NbWO2Cl4 (space group Cm) was studied in optB86b-vdW, where its net magnetization equals 0.00 μB per atom. Cu2In2Te3I2 (space group C2) was studied in r2SCAN+rVV10 (remark: with spin-orbit coupling), where its decomposition energy (negative if stable) equals 41 meV atom⁻¹. Within r2SCAN+rVV10, HfOSe (space group P213, #198) is found to have a B0 of 145 GPa. Within the Bethe-Salpeter equation (on r2SCAN's bands), CuF2O2Rb3 (space group Pmma, #51) is found to have a Bethe-Salpeter binding energy Eb of the first singlet exciton of 2.353 eV, an energy of the lowest singlet exciton relative to the lowest triplet of 599.5 meV, an oscillator strength f of the lowest-energy bright exciton, maximized over light polarization of 11.5 per nm³, a total oscillator strength of the lowest bright exciton of 3.82 per nm³, an E(first non-dark singlet) − E(S1) of 620 meV and a first bright exciton energy above S1 of 1229 meV. Be3SiAs2Te2 (space group P-4m2) (temperature: 300, mass of: Be, mass: 69.7) was studied in Boltzmann equation in r2SCAN+rVV10, with Be's mass set to 69.7, where its κl,avg (300 K, BTE, r2SCAN, mass of one element modified) equals 27.54 W/(m·K), its maximum directional κL at room temperature from the r2SCAN phonon Boltzmann transport equation with one element's mass modified equals 31.50 W/(m·K), its lattice thermal conductivity along the least conductive direction at room temperature (BTE, r2SCAN, one element's atomic mass modified) equals 19.61 W/(m·K), its lattice thermal conductivity anisotropy κ_max/κ_min at room temperature with one element's mass changed (BTE, r2SCAN) equals 1.61, its direction-averaged κL at room temperature without isotope scattering (r2SCAN phonon BTE, modified atomic mass for one element) equals 28.57 W/(m·K) and its mean relative phonon linewidth at room temperature (BTE, r2SCAN, one element's mass changed) equals 0.33 %. Within hybrid DFT (HSE06), Cu4S8Si5 (space group I-4m2, #119) is found to have an average volume per atom of 18.8 Å³/atom. AsF2Ni4O8P (space group P21/c, #14) (temperature: 300) was studied in Boltzmann equation in PET-OMat, on a structure that the potential relaxed and DFT didn't, where its mean lattice thermal conductivity κL at room temperature (BTE, machine learning potential) equals 3.00 W/(m·K), its lattice contribution to the thermal conductivity at room temperature, maximum over all directions (Boltzmann transport, machine-learnt potential) equals 3.28 W/(m·K), its lowest principal lattice thermal conductivity (LTC) at room temperature from a phonon BTE calculation with a machine learning potential (MLP) equals 2.60 W/(m·K), its κL anisotropy (max/min) at room temperature from the phonon BTE with an ML potential equals 1.26, its orientation-averaged phonon thermal conductivity at room temperature excluding phonon-isotope scattering (BTE with MLIP force constants) equals 3.01 W/(m·K) and its phonon ⟨Γ/ω⟩ at room temperature (MLIP, BTE) equals 2.30 %. In7Pd9Se4 (space group R-3m, #166) was studied in r2SCAN+rVV10, where its ΔHf equals -0.51 eV/atom. Within rev-vdW-DF2, InSbTe (space group Pnma, #62) is found to have a D_calc of 5.98 g cm⁻³ and a decomposition energy (negative if stable) of 22 meV atom⁻¹. Within hybrid DFT (HSE06), Al4Si3N8 (space group R3m) is found to have a computed band gap of 2.68 eV. O6Si2Ti (space group C2, #5) was studied in DFT (r2SCAN), where its shear modulus equals 26 GPa and its Young's modulus (Y) equals 57 GPa. Within DFT-PBEsol, Ba2Pd (space group P42/mnm, #136) (wavelength: 633, thickness: 10) is found to have a CIELAB b* of 14, a chroma √(a*² + b*²) of 16, a flat-surface solar absorptance of 49 %, a visible light transmission (VLT) at 10 nm film thickness of 52 %, a photon-energy span of the hyperbolic band of 0.00 eV and a reflectance difference between polarizations at 633 nm of 9 points. The (010) surface of InSi2P (space group Pca21) was studied in r2SCAN+rVV10, where its surface energy γ equals 0.82 J/m2. Within DFT (r2SCAN), the (101) surface of HfZnGa2 (space group P4/mmm) is found to have a surface energy γ of 1.50 J/m2. Within r2SCAN, of the electrons alone, at long wavelengths, B8Ba4Br3Ga2NaO18 (space group P42nm, #102) is found to have a birefringence δ of 0.028 and a refraction index of 1.721. Within Boltzmann equation in the hybrid HSE06, Ga2MgN4Si (space group I-42m, #121) (temperature: 300) is found to have a directionally averaged HSE06 κL at room temperature of 87.5 W/(m·K), a lattice thermal conductivity along the least conductive direction at room temperature (BTE, HSE06) of 82.01 W/(m·K), a max-to-min anisotropy ratio of the phonon thermal conductivity at room temperature from HSE06 BTE calculations of 1.10, a mean relative phonon linewidth at room temperature (BTE, HSE06) of 0.37 % and a ratio of coherences' conductivity κC to total lattice thermal conductivity at room temperature (Boltzmann equation, HSE06) of 0.17 %.